{"compound": "GeIn4PoSb2", "space_group": "I-42m", "method": "r2SCAN+rVV10", "states at Fermi level with spin-orbit coupling [per eV per atom]": 0.00}
{"compound": "BaIn4Pt2Rh", "space_group": "R-3m", "method": "r2SCAN", "states at Fermi level with spin-orbit coupling [per eV per atom]": 0.51}
{"compound": "Ce2Cs3Te6Th", "space_group": "C2/m", "method": "r2SCAN+rVV10", "states at Fermi level with spin-orbit coupling [per eV per atom]": 0.78}
{"compound": "GeMg2Pt", "space_group": "P21/m", "method": "r2SCAN", "states at Fermi level with spin-orbit coupling [per eV per atom]": 0.38}
{"compound": "HfPPd", "space_group": "P-62m", "method": "r2SCAN", "states at Fermi level with spin-orbit coupling [per eV per atom]": 0.50}
{"compound": "CrRuTaTi", "space_group": "P4mm", "method": "r2SCAN", "states at Fermi level with spin-orbit coupling [per eV per atom]": 0.47, "cohesive energy with spin-orbit coupling [eV/atom]": 5.79}
{"compound": "Ca3AgGa3Sn2", "space_group": "P-62m", "method": "r2SCAN", "states at Fermi level with spin-orbit coupling [per eV per atom]": 0.22}
{"compound": "PtTa2", "space_group": "Fmmm", "method": "r2SCAN", "states at Fermi level with spin-orbit coupling [per eV per atom]": 0.88, "cohesive energy with spin-orbit coupling [eV/atom]": 7.19}
{"compound": "Al2Au2Sr", "space_group": "I4/mmm", "method": "r2SCAN", "states at Fermi level with spin-orbit coupling [per eV per atom]": 0.46}
{"compound": "Mn3SbTe3", "space_group": "P63/m", "method": "r2SCAN+rVV10", "states at Fermi level with spin-orbit coupling [per eV per atom]": 0.31}
{"compound": "AgCuHf2", "space_group": "P4mm", "method": "r2SCAN", "states at Fermi level with spin-orbit coupling [per eV per atom]": 0.54}
{"compound": "MgIr2Sn2", "space_group": "P-3m1", "method": "r2SCAN", "states at Fermi level with spin-orbit coupling [per eV per atom]": 0.39}